According to LDA on r²SCAN+rVV10 geometries, a slab model of the monoclinic ZrO2 (100) surface (P21/c, free-standing, 6 cation layers) (each surface carrying 3 added H2O per 28 Å²) (remark: the same calculation in r2SCAN+rVV10 missed its lab check) has a surface energy (mean of both faces, relative to the crystal and free H2O at 0 K) of -0.93 J/m² and an energy change from the bare film (per H2O taken up, negative if favorable) of -1.584 eV.